compound & system & theory & remark & Hf 4f7/2 BE shift from the substrate signal [eV] \\
\hline
hydroxylated monoclinic HfO2(-111), with 2.3 terminal OH and 2.3 bridging OH per nm² & surface Hf atom (bonded to 6 O, and to Cl of the adsorbate; 1.8 Å below the adsorbate-free surface's top heavy atom; one of 2 alike) beside intact adsorbed InCl3, coverage 0.76 per nm² & HSE06 ΔSCF on r²SCAN+rVV10 geometries & its lab check passed, but had no case like this; less sure for a transition metal in a compound & 0.11 \\